Calculated properties

formula  space group  case  functional  remark  result
MgGaTlSe2Te2  C2, monoclinic  [001], [010] shear strain component = +4.5%  HSE06  -  calculated band gap E_g 1.25 eV
intermetallic MgPd5Al4  P4/mmm, tetragonal  -  r²SCAN  -  V/N 14.6 Å³/atom
HfZrCN  P-6m2  -  mBEEF  -  N(E) within ~0.2 eV of E_F 0.237 states/eV per atom
tantalum palladium germanide TaPdGe2  P4/nmm, tetragonal  using the TaCuGe2 cell parameters  r²SCAN  -  bulk resistivity at room temperature 49.3 μΩ-cm
PbAl2HfSe6  R-3  -  LAK  doubtful  hole effective mass m_h* harmonically averaged over directions 0.420 m_e
intermetallic ZrAgGa  P-6m2, hexagonal  -  r²SCAN  -  (ρλ)_ab 20.76 10⁻¹⁶ Ω m²; ρλ product along [001] 9.051 10⁻¹⁶ Ω m²
In4Ni4BiSb3  P-43m  -  PET-OMat-S (machine-learned potential)  -  bulk modulus K 77 GPa
RbGaAsH  P3m1, trigonal  -  r²SCAN  -  average electron effective mass 0.10 m_e
Na2GeBrCl3  Amm2, orthorhombic  -  r²SCAN  -  hole effective mass m_h* harmonically averaged over directions 1.655 m_e; highest Γ-point phonon frequency of the simulation cell 216.5 1/cm
In2SbGaAlAs5  Cm, monoclinic  +4.5% [001] uniaxial strain  r²SCAN  -  unit-cell parameter a 20.86 angstrom; lattice constant b 4.108 angstrom; lattice constant c 6.451 angstrom; mass per unit volume 5.039 g/cc; nearest-neighbor distance averaged over all atoms 2.529 angstrom; minimum distance from Al to its nearest neighbors 2.444 angstrom
cadmium mercury selenide Cd3Hg2Se5  I-4m2, tetragonal  -2% [100] uniaxial strain  MACE-MPA-0+D3(BJ) (machine-learned potential)  -  V/N 29.1 Å³/atom
thallium lithium magnesium oxide TlLiMg3O4  Cm, monoclinic  -  SevenNet-0+D3(BJ) (machine-learned potential)  without LO-TO splitting  highest-frequency Γ mode without LO–TO splitting 615 1/cm